First-principles data

near-interfacial V_O defect with one H atom added, a-Al₂O₃ on a-InGaZnO₄, 1.6 Å from interface 2 on the amorphous InGaZnO₄ side by HSE (remark: one site in one model; one charge is only metastable; the glass itself may hold the carrier; the passivant doesn't stay bonded at the defect; includes a wider rearrangement of the stack; an unsure charge correction; its depth differs with its charge; this method missed its lab check) → +3/+1 trap level above the valence band edge of amorphous InGaZnO₄ 2.73 eV
clean c(4×4)α-reconstructed GaAs(001) surface, reaction Al(CH3)3(g) → Al(CH3)2* + CH3* (dissociative adsorption; Al(CH3)2 goes to the As atom and CH3 to the Ga atom) at the two atoms of one dimer (bare Ga and bare As), middle dimer in its block, cell area 1.28 nm² by transition-state theory on r²SCAN+rVV10 (remark: this method missed its lab check on barriers) → log10 of the number of barrier crossings per second per free site from the gas at 1 Torr, 550 °C 4.6, log10 of the number of barrier crossings per second per free site from the gas at 1 Torr, 700 °C 3.9